First-principles data

| formula | space group | system | observed | method | remark | result |
|---|---|---|---|---|---|---|
| Sr2MgMoO6 | P-1 | H incorporated on the O sublattice (H_O) (site 1 of 3), 1 in 24 | - | HSE | doubtful | net spin moment of the cell 1 μB |
| Pb5S2SeTe2 | C2/m | (010) face, 6.5 Å film | - | HISS | - | electron affinity 4.13 eV |
| SnSi5 | P1 | Ga incorporated on the Si sublattice (Ga_Si) (site 8 of 10), 1 in 30 | - | HSE | - | calculated gap between filled and empty levels 0.000 eV |
| Na2CoF2Cl2 | C2/m | S incorporated on the Cl sublattice (S_Cl), 1 in 8 | - | r²SCAN | doubtful | calculated widest gap near the Fermi level 0.997 eV |
| Hf3TiSe8 | P-3m1 | neutral Se monovacancy (V_Se) (site 3 of 4), 36-atom cell | - | r²SCAN+D3(BJ) | - | calculated widest gap near the Fermi level 0.489 eV; calculated gap between filled and empty levels 0.000 eV |
| Nb2NiAl3 | P63/mmc | (10-10) face, 8.9 Å film | - | GGA-PBEsol | - | surface energy 2.30 J/m² |
| Zr3Au2In | P4/mmm | (101) face, 12.0 Å film | - | HSE | - | density of states within about 0.2 eV of the Fermi level 0.765 states/eV per atom |
| CsO2Cl | Cmcm | (100) face, 16.2 Å film | - | PBEsol+D3 | - | ionization potential 4.41 eV |
| X1-Lu2SiO5 | - | Nb incorporated on the Lu sublattice (Nb_Lu) (site 2 of 2), 1 in 8 | - | HSE | - | lattice constant a 9.061 Å; lattice constant b 6.596 Å; lattice constant c 6.630 Å; mean distance from the doped site to its 7 nearest neighbours 2.228 Å; change in volume per atom -0.756 % |
| CeOBiS2 | P4/nmm | - | - | optPBE-vdW | doubtful: it includes the strain energy of another functional's geometry | energy of formation -1.88 eV per atom |
| ZrP2O6F2 | - | 2D sheet | - | HSE | - | electron affinity 3.07 eV |
| RbSbTe2 | R3m | (11-20) face, 4.4 Å film | - | r²SCAN | - | electron affinity 2.36 eV |
| YSbS3 | P21/m | (010) face, 10.1 Å film | - | HISS | - | calculated smallest direct gap 2.458 eV |
| HP3-SiS2 | - | - | - | HSE | - | calculated widest gap near the Fermi level 4.297 eV; calculated gap between filled and empty levels 4.297 eV |
| CoAg2Al2 | R3m | (11-20) face, 4.2 Å film | - | HSE | - | density of states within about 0.2 eV of the Fermi level 0.328 states/eV per atom; spin polarisation near the Fermi level 25.39 %; largest spin moment on one atom 2.181 μB |
| Zr3TaTe8 | R-3m | sheet, 1 layer | - | r²SCAN+D3(BJ) | - | cleavage energy 0.35 J/m² |
| VMoPt12Pd2 | I4/mmm | - | - | HSE | - | volume 14.9 Å³ per atom |
| Mn2ZnC | P63/mmc | - | - | PBEsol+DMFT | - | largest lasting moment of a d shell in the paramagnet 1.696 μB; largest instantaneous moment of a d shell 2.489 μB; mass enhancement of the quasiparticles 4.218 |
| LaAuGe | P-6m2 | (11-20) surface, 6.6 Å film | - | r²SCAN | - | mean distance to the nearest neighbour 2.758 Å; distance between the film's outermost nuclei 4.840 Å; shortest distance between two atoms 2.543 Å |
| Mn3Ga2Al | Cmmm | (010) face, 11.4 Å film | - | HSE | - | net moment 1.86 μB per atom |
| GeSi4C2 | Cm | neutral Si monovacancy (V_Si) (site 6 of 8), 42-atom cell, from the pure elements | - | GGA-PBEsol | doubtful | defect formation energy -1.29 eV |
| ZrAu | P4/mmm | (110) face, 10.7 Å film | - | LDA | - | work function 3.77 eV |
| BeCd4S5 | I-4 | P incorporated on the S sublattice (P_S) (next to 4 Cd), 1 in 15 | - | GAM | - | net spin moment of the cell 0.999 μB; largest spin moment on one atom 0.217 μB |
| Ti2IrGe2 | P4/mnc | - | - | GGA-PBEsol | - | lowest optical phonon at the zone centre (negative if imaginary) 77.47 cm⁻¹ |
| 2H-ScCuO2 | - | Ir incorporated on the Sc sublattice (Ir_Sc), 1 in 8 | undoped ScCuO2 (phase not stated): optical gap = 3.3 eV | HSE | - | calculated widest gap near the Fermi level 3.486 eV; calculated gap between filled and empty levels 3.486 eV |
| Sc2NiGa | - | thin film exposing the (110) face, about 9 Å thick (on the ordered crystal's own axes) | - | HSE | - | calculated band gap 0.00 eV |
| KPbP | P63mc | (11-20) surface, 8.3 Å film | - | SCAN+rVV10 | - | ionization potential 3.22 eV |
| Ti4PdPt3 | Fmm2 | - | - | r²SCAN | - | density 11.86 g/cm³; mean distance to the nearest neighbour 2.724 Å; lattice constant a 5.534 Å; lattice constant b 9.210 Å; lattice constant c 9.702 Å; mean distance from Pt to its 12 nearest neighbours 2.795 Å |
| CaPt2AlGe | P4/nmm | neutral antisite Ca on the Al sublattice (Ca_Al), 30-atom cell | - | N12 | - | density of states within about 0.4 eV of the Fermi level 0.515 states/eV per atom |
| Ti3Se4 | P63/m | Y incorporated on the Ti sublattice (Y_Ti), 1 in 12 | - | r²SCAN | - | lattice constant a 10.02 Å; lattice constant c 3.640 Å; mean distance from the doped site to its 6 nearest neighbours 2.753 Å; change in volume per atom 3.926 % |
| Cu2Ag4Au2Al | Cm | - | - | GGA-PBEsol | - | volume 15.4 Å³ per atom |
| K2Cd2STe2 | C2/m | - | - | r²SCAN | - | volume 33.6 Å³ per atom |